CsZn4P3 in P4/mmm, Cd substituting for Zn, 1 in 16
functional: HSE06 hybrid DFT
calculated largest gap near E$_{F}$: 0.904 eV
calculated ε(lowest unoccupied) − ε(highest occupied): 0.904 eV